ordered Mg$_{0.25}$Zn$_{0.75}$Se [P-43m], sodium interstitial (Na$_{\mathrm{i}}$), an ordered alloy / DD-RSH-CAM / distance from the Na atom to its nearest neighbour, Zn (charge +1): 2.72 Å